DFT results

rebonded SB-stepped Si(001)-2×1 surface (otherwise bare), reaction H* + H* → H2(g) (recombinative desorption) at two neighbouring rebonded atoms at a step's foot (Ge-H and Ge-H), 4.73 nm² slab cell
functional: transition-state theory on HSE06-D3(BJ)//r2SCAN+rVV10
remark: r2SCAN+rVV10 missed its lab check on barriers; a structure isn't fully relaxed; the steps were kept buckled, though a level form with spins is lower in some methods
log10(k/s⁻¹) at 400 °C: 1.8
log10(k/s⁻¹) at 600 °C: 4.5
log10(k/s⁻¹) at 800 °C: 6.1
log10(k/s⁻¹) at 1000 °C: 7.3

(2×1) phase of H-covered Si(001), reaction H* + H* → H2(g) (recombinative desorption) at the two atoms of one dimer (Si-H and C-H), 2.36 nm² slab cell
functional: transition-state theory on HSE06-D3(BJ)//r2SCAN+rVV10
remark: r2SCAN+rVV10 missed its lab check on barriers
log10(k/s⁻¹) at 400 °C: -8.5
log10(k/s⁻¹) at 600 °C: -3.5
log10(k/s⁻¹) at 800 °C: -0.3
log10(k/s⁻¹) at 1000 °C: 1.9

hydroxylated α-cristobalite SiO₂(101) with 4.9 single silanols per nm², reaction O-SiMe3* + SiH2Cl2 → O-SiH2Cl* + SiMe3Cl (inhibitor's displacement; following O-H* + SiMe3(NMe2) → O-SiMe3* + HNMe2; the grafted Si is bonded to one O of the surface), 1.63 nm² slab cell
functional: transition-state theory on ωB97M-V//r2SCAN+rVV10 with a CCSD(T) cluster correction
remark: not checked against measurements
lg(k/s⁻¹), adsorbed state → TS, at 300 °C: -11.1
lg(k/s⁻¹), adsorbed state → TS, at 400 °C: -7.9

2×1-reconstructed Si(001), otherwise Cl-terminated, reaction SiHCl3(g) → SiHCl2* + Cl* (dissociative adsorption) at the two atoms of one dimer (bare Si and bare Si), 2.36 nm² slab cell
functional: transition-state theory on rev-vdW-DF2//r2SCAN+rVV10
remark: r2SCAN+rVV10 missed its lab check on barriers
lg(k/s⁻¹), adsorbed state → TS, at 800 °C: 10.7
lg(k/s⁻¹), adsorbed state → TS, at 1000 °C: 10.9